Calculated properties

1. intermetallic TaW6Mo [P4/mmm, #123], Zr_Ta center, 1 in every 4 substituted: DFT-r2SCAN substitution energy 0.72 eV
2. MgFePO5 [P1, #1]: DFT-HSE06 calculated widest gap near the Fermi level 3.411 eV, calculated gap between filled and empty levels 3.411 eV, largest spin moment on one atom 4.191 μB
3. strontium lanthanum nickel oxide SrLaNiO4 [Cmcm, #63]: DFT-r2SCAN density of states within about 0.4 eV of the Fermi level 0.161 states/eV per atom
4. intermetallic Ti5WZn2 [I4/mmm, #139], (100) surface plane, t_film = 9.0 Å: BEEF-vdW work function 4.36 eV